DFT results

Ni3Fe (space group P2/m) was studied in PBEsol, where its minimum nearest-neighbour distance for Ni equals 2.413 Å.